MgO [Fm-3m], B on Mg's site next to a vacancy of O, charge 0, spin 1/2, about Cs symmetry, nucleus: O with 6 Mg at 2.09 to 2.18 Å, 4.55 Å from the atom with the most spin, mean of 2 alike | HSE06 hybrid DFT | principal ¹⁷O hyperfine value (smallest in size) -13.7 MHz | principal ¹⁷O hyperfine value (middle in size) -13.8 MHz | principal ¹⁷O hyperfine value (largest in size) -18.3 MHz | core-polarization part of the isotropic ¹⁷O hyperfine coupling 0.89 MHz